amorphous indium-gallium oxide (1:5 In:Ga), Ga atom (bonded to 5 O; 2.72 Å from the defect) at interstitial H (charge -1; as H on metal; nearest metals Ga at 1.5 Å, In at 2.2 Å, Ga at 2.7 Å, Ga at 3.1 Å and Ga at 3.2 Å); r²SCAN (remark: not checked against measurements; a learned potential made the glass; usually not the lowest form at this charge; without the cell's charged background, about 0.2 eV higher per unit of positive charge; with the core hole its sign may differ); initial-state chemical shift of the Ga 1s binding energy from its mean in the defect-free film 0.29 eV; initial-state gallium 1s core-electron binding energy minus that of the same atom without the defect 0.08 eV
amorphous Ga-Zn oxide (Ga:Zn = 5:1), Ga atom (bonded to 4 O; 2.88 Å from the defect) at an O vacancy (charge +2; the missing O was bonded to 3 Ga; nearest metals Ga at 2.3 Å, Ga at 2.3 Å, Ga at 2.9 Å, Ga at 3.0 Å and Zn at 3.3 Å); r²SCAN (remark: not checked against measurements; a learned potential made the glass; includes a lasting rearrangement of the glass; without the cell's charged background, about 0.2 eV higher per unit of positive charge; with the core hole its sign may differ); initial-state chemical shift of the Ga 1s binding energy from its mean in the defect-free film 0.59 eV; initial-state gallium 1s core-electron binding energy minus that of the same atom without the defect 0.47 eV